Sr₂AuP₂ (space group C2/m)
functional: r2SCAN+rVV10
mean atomic volume: 24.3 Å³/atom